DFT results

[r2SCAN+DMFT at 600 K with a fixed double counting] VPd2 (space group Immm), double counting: fixed, bands: r2scan, kelvin: 600 (remark: with mostly assumed scattering): paramagnet's electronic thermal conductivity at 600 K by DMFT = 39.9 W/(m K)
[r2SCAN+DMFT at 600 K] IrRhMg2O6 (space group R3, rhombohedral), double counting: following, bands: r2scan, kelvin: 600 (remark: with mostly assumed scattering): paramagnet's electronic thermal conductivity at 600 K by DMFT = 6.2 W/(m K)